DFT results

Crystal	Space group	Case	Method	Remark	Result
m-ZrO₂	-	Se on the O site, charge +3, spin 1/2, on the O site with 3 Zr at a mean 2.09 Å, about C1 symmetry, nucleus: O with 3 Zr at 2.07 to 2.18 Å, 2.49 Å from the atom with the most spin	HSE06	this charge is never the stable one	isotropic ¹⁷O hyperfine constant A_iso -32.1 MHz; uniaxial hyperfine constant b of the oxygen-17 nucleus (A∥ = a + 2b) -22.1 MHz; ¹⁷O nuclear quadrupole coupling e²Qq/h -1.61 MHz; EFG asymmetry parameter η 0.83; local spin population from Voronoi analysis 0.135 electrons; atomic s spin population ρs (PAW sphere) 0.005 electrons
HfSiO4	I41/amd	P on Si's site next to Ti on Hf's site, charge -2, spin 1/2, about C1 symmetry, nucleus: O with 1 Si at 1.62 Å, 1 Ti at 2.11 Å and 1 Hf at 2.21 Å, 2.11 Å from the atom with the most spin	DD-PBE0 on HSE06 geometries	-	isotropic ¹⁷O hyperfine constant A_iso 5.03 MHz; uniaxial hyperfine constant b of the oxygen-17 nucleus (A∥ = a + 2b) -1.05 MHz; local spin population from Voronoi analysis 0.013 electrons
monoclinic HfO₂	P2₁/c	Nb on the Hf site, charge 0, spin 1/2, about C1 symmetry, nucleus: O with 1 Nb at 2.16 Å and 3 Hf at 2.16 to 2.26 Å, 2.16 Å from the atom with the most spin	PBEsol on HSE06 geometries	-	isotropic ¹⁷O hyperfine constant A_iso 2.22 MHz; uniaxial hyperfine constant b of the oxygen-17 nucleus (A∥ = a + 2b) -3.76 MHz; ¹⁷O nuclear quadrupole coupling e²Qq/h -1.04 MHz; local spin population from Voronoi analysis 0.036 electrons
ordered Hf₀.₅Zr₀.₅O₂	Pc	Ag on the Hf site, polar orthorhombic phase, Hf and Zr in alternate (001) planes, charge +1, spin 1, about C1 symmetry, nucleus: O with 2 Hf at 2.09 to 2.13 Å, 1 O at 2.19 Å and 1 Zr at 2.20 Å, 6.3 Å from the atom with the most spin	r²SCAN on HSE06 geometries	a lower, rearranged state exists; in a test radical the isotropic part was over 25% off the all-electron value	isotropic ¹⁷O hyperfine constant A_iso -34.0 MHz; uniaxial hyperfine constant b of the oxygen-17 nucleus (A∥ = a + 2b) -28.0 MHz
MgO	-	B on the Mg site paired with Ga on the Mg site, charge +1, spin 1/2, about Cs symmetry, nucleus: O with 5 Mg at 1.97 to 2.05 Å, 2.76 Å from the atom with the most spin	r²SCAN on HSE06 geometries	this charge is never the stable one; in a test radical the isotropic part was over 25% off the all-electron value	isotropic ¹⁷O hyperfine constant A_iso -43.0 MHz; uniaxial hyperfine constant b of the oxygen-17 nucleus (A∥ = a + 2b) -4.78 MHz
cassiterite (SnO₂)	-	Ir on the Sn site, charge +2, spin 1/2, about D2h symmetry, nucleus: O with 1 Ir at 1.95 Å and 2 Sn at 2.11 to 2.16 Å, 1.95 Å from the atom with the most spin, mean of 4 alike	PBEsol on HSE06 geometries	-	isotropic ¹⁷O hyperfine constant A_iso -3.60 MHz; uniaxial hyperfine constant b of the oxygen-17 nucleus (A∥ = a + 2b) -13.8 MHz; ¹⁷O nuclear quadrupole coupling e²Qq/h -4.52 MHz; local spin population from Voronoi analysis 0.089 electrons
corundum (Al₂O₃)	-	Ta on the Al site, charge -1, spin 3/2, about C3 symmetry, nucleus: O with 3 Al at 1.79 to 1.92 Å and 1 Ta at 2.11 Å, 2.11 Å from the atom with the most spin, mean of 3 alike	PBEsol on HSE06 geometries	-	isotropic ¹⁷O hyperfine constant A_iso 1.53 MHz; uniaxial hyperfine constant b of the oxygen-17 nucleus (A∥ = a + 2b) 2.02 MHz; ¹⁷O nuclear quadrupole coupling e²Qq/h 2.04 MHz; local spin population from Voronoi analysis 0.142 electrons
alpha-quartz SiO2	P3221	F on O's site next to S on O's site, charge 0, spin 1/2, about C1 symmetry, nucleus: O with 2 Si at 1.61 Å, 5.04 Å from the atom with the most spin	HSE06	this charge is never the stable one	isotropic ¹⁷O hyperfine constant A_iso -3.48 MHz; uniaxial hyperfine constant b of the oxygen-17 nucleus (A∥ = a + 2b) -0.50 MHz; ¹⁷O nuclear quadrupole coupling e²Qq/h -5.59 MHz; EFG asymmetry parameter η 0.14; local spin population from Voronoi analysis 0.006 electrons; p-projected spin magnetization within the atom's PAW sphere 0.002 electrons
c-In₂O₃	-	Al on the In site paired with Al on the In site, charge +1, spin 1/2, on the In site with 6 O at a mean 2.18 Å and the In site with 6 O at a mean 2.19 Å, about C1 symmetry, nucleus: O with 1 Al at 1.88 Å and 2 In at 2.32 to 2.34 Å, with the most spin	PBEsol on HSE06 geometries	-	isotropic ¹⁷O hyperfine constant A_iso -23.7 MHz; uniaxial hyperfine constant b of the oxygen-17 nucleus (A∥ = a + 2b) -83.4 MHz; ¹⁷O nuclear quadrupole coupling e²Qq/h -8.67 MHz; local spin population from Voronoi analysis 0.551 electrons
hexagonal La₂O₃	P3̄m1	Zr on the La site paired with a missing O atom, charge -2, spin 3/2, on the O site with 4 La at a mean 2.39 Å, about C3v symmetry, nucleus: O with 4 La at 2.35 to 2.43 Å, 2.39 Å from the atom with the most spin, mean of 6 alike	HSE06	-	isotropic ¹⁷O hyperfine constant A_iso -0.49 MHz; uniaxial hyperfine constant b of the oxygen-17 nucleus (A∥ = a + 2b) -0.64 MHz; ¹⁷O nuclear quadrupole coupling e²Qq/h 0.59 MHz; EFG asymmetry parameter η 0.33; local spin population from Voronoi analysis 0.047 electrons; p-projected spin magnetization within the atom's PAW sphere 0.009 electrons
monoclinic Ga₂O₃	-	Fe on the Ga site paired with S on the O site, charge 0, spin 5/2, on the O site with 3 Ga at a mean 1.91 Å and the Ga site with 6 O at a mean 2.00 Å, about C1 symmetry, nucleus: O with 2 Ga at 1.84 Å and 1 Fe at 1.94 Å, 1.94 Å from the atom with the most spin	PBEsol on HSE06 geometries	-	isotropic ¹⁷O hyperfine constant A_iso -17.1 MHz; uniaxial hyperfine constant b of the oxygen-17 nucleus (A∥ = a + 2b) -1.13 MHz; ¹⁷O nuclear quadrupole coupling e²Qq/h 5.24 MHz; local spin population from Voronoi analysis 0.160 electrons
diamond cubic Si	Fd-3m	Se on Si's site next to interstitial O, charge +1, spin 1/2, about Cs symmetry, nucleus: O with 2 Si at 1.60 to 1.64 Å, part of the defect, 3.86 Å from the atom with the most spin	r²SCAN on HSE06 geometries	probably depends on the cell's size; in a test radical the isotropic part was over 25% off the all-electron value	isotropic ¹⁷O hyperfine constant A_iso -0.34 MHz; uniaxial hyperfine constant b of the oxygen-17 nucleus (A∥ = a + 2b) -1.08 MHz
rutile GeO₂	P4₂/mnm	Co on the Ge site, charge 0, spin 1/2, about D2h symmetry, nucleus: O with 3 Ge at 1.86 to 1.91 Å, 3.46 Å from the atom with the most spin, mean of 4 alike	PBEsol on HSE06 geometries	-	isotropic ¹⁷O hyperfine constant A_iso 0.85 MHz; uniaxial hyperfine constant b of the oxygen-17 nucleus (A∥ = a + 2b) 0.45 MHz; ¹⁷O nuclear quadrupole coupling e²Qq/h 7.63 MHz; local spin population from Voronoi analysis 0.003 electrons